Formula & Symmetry & Case & Functional & Remark & Result \\
\hline
HfO2 & Pca21 & W on Hf's site, net spin 0 μB at charge +2 and 1 μB at charge +1 & DD-r2SCAN & - & ΔQ (+2/+1) 2.06 amu^½ Å; maximum ionic displacement between the +2 and +1 charge states 0.13 Å \\
SrO:Be (rock salt, 1 Be_Sr in 16 f.u.) & - & unstressed & LDA & not checked against measurements & energy with respect to 0.937 rock-salt SrO + 0.063 wurtzite BeO 124.8 meV per formula unit \\
N-doped antipolar Pbca ZrO2 (3.12% of anion sites) with charge-compensating vacancies on 1.56% of the O sites & - & in its most stable orientation for a coherent match to the (111) plane of the polar polymorph under +2% biaxial strain, Zr32O61N2 supercell & HSE06 on r2SCAN+rVV10 geometries & not checked against measurements & highest occupied state relative to that of the polar Pca2_1 film (anion alignment) -0.04 eV; lowest unoccupied level relative to that of the polar Pca21 film, aligned at the anions 0.04 eV \\
BP (F-43m) with Mg on 3.12% of the B sites (1.3×10²¹ cm⁻³) & - & periodic array of neutral dopants, at the undoped r2SCAN lattice, no spin-orbit coupling & TASK on r2SCAN geometries & not checked against measurements & VBM position above E_F in the charged, jellium-compensated undoped cell with the same hole count 0.404 eV \\
Cl on O's site in amorphous InGaZnO4 of low density (5.24 g/cm³) & - & at an O site originally bonded to Ga at 1.82 Å, Zn at 1.90 Å, In at 2.11 Å & r2SCAN & a learned potential made the glass; not checked against measurements; one site in one model & Fermi level, counted upwards from the conduction band minimum, at which the ion takes two electrons and parts into a neutral O vacancy and a distant ion (charge +1) 0.11 eV \\
cubic carborundum (SiC) & F-43m, #216 & (100) face, 19.6 Å slab, cut between atomic planes 1.09 Å apart, with Si outermost on one side and C on the other, reconstructed in a cell of 4.35 × 4.35 Å, on the side cut with Si outermost, for the outermost Si atom & r2SCAN & may depend on the slab's thickness & q_Bader 1.34 e; shortest Si-C interatomic distance 1.898 Å \\
anatase titanium(IV) oxide & I41/amd, #141 & cobalt at the titanium position (Co_Ti), charge +1, spin 1, about Cs symmetry, nucleus: Co with 6 O at 1.77 to 1.94 Å, part of the defect and with the most spin & PBEsol on HSE06 geometries & not checked against measurements; a lower, rearranged state exists; another electronic state than HSE06's & cobalt-59 electric quadrupole coupling constant eQV_zz/h -41.0 MHz \\
Cl-precovered Mo(110) (5.3 Cl per nm²) with adsorbed H2O & - & 1.12 nm² surface supercell & r2SCAN+rVV10//rev-vdW-DF2 & the same calculation in rev-vdW-DF2 missed its lab check on clean surfaces & adsorption energy ΔE_ads (exothermic negative) -0.73 eV; adsorption energy difference from the bare surface (positive if weaker) 0.07 eV \\